DFT results

GaSb3As4 (P-3m1), constrained to the GaAl3As4 lattice | HSE06 | theoretical energy band gap 0.00 eV
HfIn3N4 (Pm-3m), -0.8% biaxial strain in the (110) plane | r2SCAN | average volume per atom 12.7 Å³ per atom
Ag2Al2STeSe2 (C2), biaxially strained by +1% in the (001) plane | r2SCAN | average volume per atom 25.3 Å³ per atom
Cd7Se5Te2 (R3m) | r2SCAN | crystal density 5.570 g/cm³ | ⟨d_NN⟩ 2.678 Å | unit-cell edge length a 4.424 Å | cell parameter along the c axis 75.84 Å | ⟨d⟩ from the Cd site to its 4 NNs 2.711 Å
La2AgIn3 (P3m1), P = 6 GPa | AM05 | average volume per atom 24.5 Å³ per atom
Cu2Al2STe3 (C2) | PBEsol (remark: doubtful) | average high-frequency dielectric constant 9.540 | polarization-averaged long-wavelength refractive index 3.089
RbAlC2O6 (R-3) | r2SCAN (remark: without LO-TO splitting) | top zone-centre optical mode 1451 1/cm
CaC2-type barium peroxide, +1.5% strain along [110], no Poisson relaxation | HSE06 | theoretical minimum direct band gap 3.759 eV | total energy per atom referenced to zero strain 1.240 meV/atom | applied uniaxial stress (σ > 0 for tension) 1.967 GPa
In7P4As3 (R3m) | LDA | formation energy -0.21 eV per atom
CsCl-type nickel monoaluminide, [110], [001] shear strain component = +1.5% | HSE06 | theoretical energy band gap 0.00 eV [observed: unstrained NiAl (CsCl structure, Pm-3m): band gap = 0 eV (metallic, no gap)]
TaFeNiAl (F-43m), constrained to the TaFeIrAl lattice | PBEsol (remark: without LO-TO splitting) | top zone-centre optical mode 273 1/cm
GaAl2P3 (C2221) | HSE06 | theoretical energy band gap 2.30 eV